At the r²SCAN level, a magnesium-for-silicon substitution paired with a carbon-on-silicon antisite defect in 4H-SiC (4H polytype, charge +1, Cs symmetry, atom: the defect's C, with 3 C as neighbours) (remark: the ground state's spin is unsure) shows a single-atom spring constant k_max along the stiffest direction with all other atoms clamped of 42.2 eV/Å², an on-site force constant along the intermediate principal axis (all other atoms fixed) of 28.4 eV/Å² and a lowest eigenvalue of the single-atom Hessian (all other atoms frozen) of 16.6 eV/Å².
At the r²SCAN level, a magnesium-for-gallium substitution paired with a germanium-for-gallium substitution in gallium nitride GaN (charge 0, C1 symmetry, atom: the defect's Mg, with 4 N as neighbours) shows a single-atom spring constant k_max along the stiffest direction with all other atoms clamped of 14.9 eV/Å², an on-site force constant along the intermediate principal axis (all other atoms fixed) of 13.8 eV/Å² and a lowest eigenvalue of the single-atom Hessian (all other atoms frozen) of 12.6 eV/Å².
At the r²SCAN level, Si on Hf's site in HfO2 in Pca21 (charge -2, C1 symmetry, atom: the defect's Si, with 3 O as neighbours) shows a single-atom spring constant k_max along the stiffest direction with all other atoms clamped of 18.7 eV/Å², an on-site force constant along the intermediate principal axis (all other atoms fixed) of 15.3 eV/Å² and a lowest eigenvalue of the single-atom Hessian (all other atoms frozen) of 12.4 eV/Å².
According to r²SCAN, chlorine at an interstitial site paired with substitutional sulfur in Si (charge 0, Cs symmetry, atom: the defect's S, with 2 Si as neighbours) has a single-atom spring constant k_max along the stiffest direction with all other atoms clamped of 16.5 eV/Å², an on-site force constant along the intermediate principal axis (all other atoms fixed) of 8.05 eV/Å² and a lowest eigenvalue of the single-atom Hessian (all other atoms frozen) of 4.63 eV/Å².
According to r²SCAN, B on C's site next to N on C's site in C in Fd-3m (charge -1, Cs symmetry, atom: the defect's B, with 1 N and 3 C as neighbours) has a single-atom spring constant k_max along the stiffest direction with all other atoms clamped of 42.6 eV/Å², an on-site force constant along the intermediate principal axis (all other atoms fixed) of 41.3 eV/Å² and a lowest eigenvalue of the single-atom Hessian (all other atoms frozen) of 38.1 eV/Å².
At the r²SCAN level, a missing beryllium atom paired with a boron-for-beryllium substitution in wurtzite BeO (charge -1, Cs symmetry, atom: the defect's B, with 4 O as neighbours) shows a single-atom spring constant k_max along the stiffest direction with all other atoms clamped of 36.9 eV/Å², an on-site force constant along the intermediate principal axis (all other atoms fixed) of 24.2 eV/Å² and a lowest eigenvalue of the single-atom Hessian (all other atoms frozen) of 23.7 eV/Å².
According to r²SCAN, hydrogen at an interstitial site paired with a silicon-for-yttrium substitution in cubic Y₂O₃ (charge +2, C1 symmetry, atom: the defect's H, with 1 O and 3 Y as neighbours) has a single-atom spring constant k_max along the stiffest direction with all other atoms clamped of 38.0 eV/Å², an on-site force constant along the intermediate principal axis (all other atoms fixed) of 3.17 eV/Å², a lowest eigenvalue of the single-atom Hessian (all other atoms frozen) of 2.91 eV/Å² and a ΔZPE (H − D, harmonic approximation) of 89 meV.